Within LAK on r2SCAN geometries, a Zn atom (bonded to 4 O at 1.94 to 2.14 Å) in amorphous InGaZnO4 generated with a cooling rate of 270 K/ps (quenched, defect-free, sample ID 3) (remark: such values missed their lab check; a learned potential made the glass) is found to have a ⁶⁷Zn NQCC (C_Q) of 16.7 MHz.